Task: estimate the PBEsol result for K2SbO3F in I4mm.
Answer: heat of formation -1.87 eV/atom

Task: estimate the r2SCAN+rVV10 result for LiSnAs in R-3m.
Answer: heat of formation -0.43 eV/atom

Task: estimate the r2SCAN result for Mn2FeCoAs8 in C2/m (remark: doubtful: it relaxed to a cell whose proportions differ from the given one's by over 8%).
Answer: heat of formation -0.22 eV/atom

Q: What does BEEF-vdW give for Zr4Si3Ge5 in Cm?
A: The heat of formation is -0.56 eV/atom.

Q: What does vdW-DF-cx give for Ta2NbVN4 in P4mm (remark: not the ground state; doubtful: it includes the strain energy of another functional's geometry)?
A: The heat of formation is -1.18 eV/atom.

Task: estimate the PBEsol result for Ba2ZrGeO6 in P4/mmm.
Answer: heat of formation -2.82 eV/atom

Task: estimate the PBEsol result for CsGeO6I in P312.
Answer: heat of formation -1.23 eV/atom

Q: What does r2SCAN give for Hf3TiCN2 in I4mm?
A: The heat of formation is -1.40 eV/atom.

Task: estimate the r2SCAN result for PbFCl-type LaSeF in P4/nmm.
Answer: heat of formation -3.34 eV/atom

Q: What does mBEEF give for MgCd7S8 in P3m1 (remark: doubtful: it includes the strain energy of another functional's geometry)?
A: The heat of formation is -0.87 eV/atom.

Q: What does PBEsol give for BaAg2Se2 in I4/mmm?
A: The heat of formation is -0.88 eV/atom.

Q: What does PBEsol give for Sc2Au4ZnGa in P4/mmm?
A: The heat of formation is -0.64 eV/atom.

Q: What does HSE06 give for LuInTe2 in R3m (remark: doubtful: it includes the strain energy of another functional's geometry)?
A: The heat of formation is -1.07 eV/atom.

Q: What does PET-MAD-S 1.6 (machine-learned potential) give for SrZnF5 in C2/c?
A: The heat of formation is -2.88 eV/atom.

Q: What does PBEsol give for vacancy-ordered double perovskite Cs2TeI6?
A: The heat of formation is -1.04 eV/atom.

Q: What does LDA give for Nb2PtAu in P4/mmm?
A: The heat of formation is -0.39 eV/atom.

Task: estimate the r2SCAN result for ScCu2YO4 in P-3m1.
Answer: heat of formation -2.56 eV/atom

Q: What does OFR2 give for Sr4SbAs in Cmcm?
A: The heat of formation is -0.94 eV/atom.

Task: estimate the r2SCAN-L result for CaHf2Ir2 in I4/mmm.
Answer: heat of formation -0.83 eV/atom

Q: What does PBEsol give for CdCu4 in I4/m?
A: The heat of formation is 0.05 eV/atom.

Q: What does PET-MAD-S 1.6 (machine-learned potential) give for Fr2NbSeCl5 in I4mm?
A: The heat of formation is -1.84 eV/atom.

Q: What does MACE-MPA-0+D3(BJ) (machine-learned potential) give for AlIn3GeO8 in Cm?
A: The heat of formation is -1.97 eV/atom.

Q: What does HSE06 give for GaInNAs in Pmn21?
A: The heat of formation is -0.17 eV/atom.

Q: What does MACE-MPA-0+D3(BJ) (machine-learned potential) give for K5AuAs2 in R-3m?
A: The heat of formation is -0.46 eV/atom.